DFT results

Crystal, Space group, Theory, Energy of formation [eV/atom]
CdZnSe2, P6_3mc, PET-OMat-S (machine-learned potential), -0.64
Ta2SiGe, Pmm2, PW91, -0.16